Calculations on the (010) surface of La17Sn6WO36 in P1 with r2SCAN meta-GGA (remark: perhaps lowered by a distortion) yield a surface energy of 0.72 J/m2.

Calculations on the (111) face of Ga₈BiAs₇ in F4̄3m with r2SCAN meta-GGA (remark: may be polar) yield a surface energy of 0.89 J/m2.

With r2SCAN+rVV10, we obtain for PtIrTe₃ in R3̄m a bulk modulus of 66 GPa.

Calculations on an O-for-N substitution (ON) in NaC₂N₃ in P2₁/c with the study of a defect in HSE06 (on r2SCAN's structures) yield a defect's acceptor level by HSE06, above the valence-band top of 3.53 eV, a defect's deepest level by HSE06, from the nearer band edge of 2.14 eV and a dopant donor level below the conduction-band bottom, by HSE06 of 2.14 eV.

With a learned potential, on slabs that it relaxed and DFT didn't, we obtain for HfPtAl in Pnma a mean surface energy of the equilibrium shape, from slabs that a learned potential relaxed and DFT didn't of 2.151 J/m², a share of the equilibrium shape on its main form of face, from slabs that a learned potential relaxed and DFT didn't of 30 %, a flatness of the equilibrium shape, from slabs that a learned potential relaxed and DFT didn't of 1.06, an elongation of the equilibrium shape, from slabs that a learned potential relaxed and DFT didn't of 1.02 and a sphericity of the equilibrium shape, from slabs that a learned potential relaxed and DFT didn't of 0.96.

Calculations on the (201̄) face of MgNi₁₅Si₈O₃₂ in C2/m with r2SCAN+U yield a surface energy of 1.95 J/m2.

With r2SCAN meta-GGA, we obtain for Sn2Te5 in C2/m a volume of 36.9 Å³/atom.

Calculations on Rh3SbTe in Cmcm with r2SCAN+rVV10 (remark: the magnetic order is undecided) yield a largest atomic moment of 0.12 μB, a magnetisation of 0.04 T, a size of the spin polarisation at Fermi level of 22 % and a lead of parallel spins over the best other order of 1 meV per magnetic atom.

With r2SCAN+U, scaled to measurement, we obtain for Mg₄CdS₅ in I4̄m2 an energy of Mn²⁺'s emission from r2SCAN+U of 2.35 eV.

With r2SCAN meta-GGA, we obtain for the (101) surface of Hf2Zr3N4 in C2/m a work function of 2.86 eV.

With r2SCANh, we obtain for Bi₁₅GaZr₈O₄₀ in P1 a computed band gap with spin-orbit coupling of 2.82 eV and a density of 8.93 g/cm³.

Calculations on Hf₃Ni₄As₄ in Immm with r2SCAN+rVV10 yield a density of 10.95 g/cm³, an energy above competing phases of 72 meV/atom, a cohesive energy of 5.47 eV/atom and a states at Fermi level of 0.39 per eV per atom.